Calculations on thermal ALD of HfSi on Si-terminated HfSi(210) (axes b < c < a) from HfCl4, then SiH2Cl2 (doses: 10 Pa for 2 s then 100 Pa for 10 s, with 5 s purges) with a mean-field microkinetic model on rev-vdW-DF2 (worse than guessing on published processes) (remark: this model missed its lab check; some by-products' volatility is assumed; no growth of HfSi; that may be false, as this functional puts deposition too far uphill) yield a net Hf growth per cycle (100 °C) of 0.00 atoms/nm², a net Si growth per cycle (100 °C) of 0.00 atoms/nm², a net Hf growth per cycle (200 °C) of 0.00 atoms/nm², a net Si growth per cycle (200 °C) of 0.00 atoms/nm², a net Hf growth per cycle (300 °C) of 0.00 atoms/nm² and a net Si growth per cycle (300 °C) of 0.00 atoms/nm².